DFT results

Q: What does PBEsol on r²SCAN geometries give for Na substituted at the Ti position in non-crystalline Ti₄₂C₁₇N₄₁ (averaged over sites) (remark: not checked against measurements; a learned potential made the glass; only 1 site gave a value; sites were chosen for an easy hop of the host's atom)?
A: The binding energy to a neighbouring Ti vacancy (positive if they attract) is -0.04 eV.